Simulation summary

CuZn2P2O8 in P-1 was studied in HSE, where its longest distance from O to its first shell of neighbours equals 1.555 Å.

Within r²SCAN+D3(BJ), monoclinic S$_{2}$As$_{2}$O$_{9}$ in P2$_{1}$/c, no. 14 (P = 1 GPa) is found to have a longest distance from O to its first shell of neighbours of 1.759 Å and a change in volume of -4.585 %.

triclinic C$_{11}$H$_{6}$ClO$_{3}$P in P$\bar{1}$, no. 2 (P = 3 GPa) was studied in r²SCAN+D3(BJ), where its longest distance from O to its first shell of neighbours equals 1.401 Å and its change in volume equals -13.75 %.

orthorhombic ZrTiO$_{4}$ in Pmmm, no. 47 (-1.2% [010] uniaxial strain) was studied in r²SCAN, where its longest distance from O to its first shell of neighbours equals 2.088 Å and its mean transverse strain equals 0.169 %.

orthorhombic C$_{6}$H$_{15}$Cl$_{3}$CuN$_{2}$O in Pna2$_{1}$, no. 33 (P = 1.5 GPa) was studied in rVV10, where its longest distance from O to its first shell of neighbours equals 1.002 Å and its change in volume equals -6.236 %.

triclinic C$_{9}$H$_{11}$ClN$_{2}$O in P$\bar{1}$, no. 2 (P = 2 GPa) was studied in HSE06+D3, where its longest distance from O to its first shell of neighbours equals 0.980 Å and its change in volume equals -11.08 %.

Within r²SCAN, monoclinic NbVO$_{5}$ in Cc, no. 9 (+1% [010] uniaxial strain) is found to have a longest distance from O to its first shell of neighbours of 2.165 Å and a mean transverse strain of -0.264 %.

HfO3 in Cmcm (-1% biaxial strain in the (010) plane) was studied in r²SCAN+D3(BJ), where its longest distance from O to its first shell of neighbours equals 2.172 Å and its strain normal to the (010) plane equals 0.832 %.

Within r²SCAN, orthorhombic Ti$_{3}$InO in Cmcm, no. 63 is found to have a longest distance from O to its first shell of neighbours of 2.215 Å.

ScBiO4 in Cmmm (+1% biaxial strain in the (010) plane) was studied in HSE, where its longest distance from O to its first shell of neighbours equals 2.134 Å and its strain normal to the (010) plane equals -0.417 %.

Within r²SCAN, CaCu2O3 in Pmmn is found to have a longest distance from O to its first shell of neighbours of 2.039 Å.